Crystal  Symmetry  Case  Functional  Remark  Result
AgRuScY (110) surface  P4mm, #99  9.3 Å thin film  TASK  -  calculated band gap 0.00 eV
Ga2BAs3 (100) surface  I-4m2, #119  5.6 Å thin film  r²SCAN  doubtful  work function 5.05 eV
CuCaO2  P4/mmm, #123  point defect Nb_Ca, on 1 of 8 sublattice sites  PET-OMAD-S (machine-learned potential)  -  substitution energy 0.09 eV
VMgN2 (10-10) surface  R-3m, #166  5.0 Å thin film  r²SCAN  -  net moment 0.16 μB/atom
cadmium orthostannate (Cd2SnO4)  Pbam, #55  point defect Pt_Sn, on 1 of 4 sublattice sites  HSE  -  calculated widest gap near the Fermi level 1.678 eV; calculated gap between filled and empty levels 1.678 eV
lithium hexafluoroantimonate(V) (LiSbF6)  R-3, #148  (10-10) surface, 4.5 Å thin film  PBEsol+D3(BJ)  -  calculated band gap 1.15 eV
Al2Au3NiZr2  P3m1, #156  -  r²SCAN  -  lattice constant a 4.354 Å; lattice constant c 8.513 Å
GaIn3P3Sb  Amm2, #38  -  HISS  -  calculated band gap 1.22 eV
Ti6Si2C  P-62m  -  MACE-MPA-0 (machine-learned potential)  -  bulk modulus 142 GPa
CrAgTeF2  P2/m, #10  point defect Cl_F, on 1 of 12 sublattice sites  HSE  -  density of states within about 0.4 eV of the Fermi level 0.145 states/eV per atom; spin polarisation near the Fermi level 39.85 %; net spin moment of the cell 20.36 μB; largest spin moment on one atom 2.994 μB
FeRuSrGe2  I-4m2, #119  point defect Ga_Ge, 25% Ga-doped  PBEsol+DMFT  -  largest lasting moment of a d shell in the paramagnet 1.641 μB; largest instantaneous moment of a d shell 2.232 μB
Pt5Rh5Nb2 (100) surface  C2/m, #12  5.2 Å thin film  r²SCAN  -  density of states within about 0.2 eV of the Fermi level 0.899 states/eV per atom
Ga6In2Se7S  Cm, #8  sheet, 1-layer  HSE06+D3  -  cleavage energy 0.19 J/m2
ZnRh2La2  C2/c, #15  -  r²SCAN  -  lattice constant a 10.21 Å; lattice constant b 5.568 Å; lattice constant c 8.188 Å; density 8.289 g/cm³; mean distance to the nearest neighbour 2.717 Å; β of the conventional cell 109.1 °
carborundum (SiC)  P3m1, #156  point defect N_C (site 5 of 5), on 1 of 20 sublattice sites  PET-OMAD-S+D3(BJ) (machine-learned potential)  -  substitution energy -1.56 eV
BiSc6Se3 (100) surface  P2_1/m, #11  10.0 Å thin film  HSE12s  -  calculated band gap 0.00 eV
Ba6O5F (010) surface  C2/m, #12  11.6 Å thin film  r²SCAN  -  work function 2.55 eV
AlGa2As2Sb  Pm, #6  point defect V_As^{×} (site 4 of 4), 24 atoms per supercell, pure elements as reference  AM05  doubtful: it includes the strain energy of another functional's geometry  defect formation energy 3.24 eV
LaPtGe3  I4mm  (100) surface, 9.0 Å film  TM  doubtful: it includes the strain energy of another functional's geometry  surface energy 1.04 J/m2
CaC6  R-3m, #166  -  GGA-PBEsol  -  density of states within about 0.2 eV of the Fermi level 0.205 states/eV per atom
Y3AgGa12  P4/mmm  neutral Ag-on-Y antisite (site 2 of 2), 32-atom cell  r²SCAN  -  mean outward shift of the defect site's first shell of neighbours -0.080 Å; largest shift of a host atom 0.483 Å
Pd3PtSe8  C2/m, #12  -  r2SCAN+D3(BJ)  -  volume 20.0 Å³/atom
PdRhSc2 (110) surface  P4/mmm, #123  6.8 Å thin film  r²SCAN  -  surface energy 1.46 J/m2
MnCaOS  Cmc2_1, #36  -  r2SCAN+rVV10  not the ground state; doubtful  mean electron mass 1.30 m_e
Ga2B4As3Sb3  P3m1, #156  point defect Be_B (site 3 of 4), on 1 of 12 sublattice sites  HSE  -  calculated widest gap near the Fermi level 0.586 eV; calculated gap between filled and empty levels 0.000 eV
CuHfSiAs (100) surface  P4/nmm, #129  7.2 Å thin film  optB86b-vdW  -  work function 4.76 eV
hcp ruthenium metal  -  -  HSEsol  -  density of states within about 0.2 eV of the Fermi level 0.642 states/eV per atom; mean Fermi velocity 7.975 10⁵ m/s
Hg2Cd5Zn3Se2Te8  Pm, #6  -  DFT-LDA  doubtful: it includes the strain energy of another functional's geometry  energy of formation -0.33 eV/atom
Fe11Si5  Pm-3m, #221  -  GGA-PBEsol  -  lattice constant a 5.502 Å
LaRhGa6  P4/mmm  neutral Ar interstitial, 32-atom cell  r²SCAN  -  largest shift of a host atom 0.211 Å
GaB4As4Sb  I-4, #82  -  GGA-PBEsol  -  mean electron mass 0.30 m_e
plutonium ditelluride (PuTe2)  P4/nmm, #129  point defect V_Te^{×} (8-fold site), 24-atom host supercell  GGA-PBEsol  doubtful  net spin moment of the cell 40.26 μB